First-principles data

Ti4CoCu8Al3 in #123, under an applied pressure of 8 GPa | r²SCAN | theoretical Eg: 0.00 eV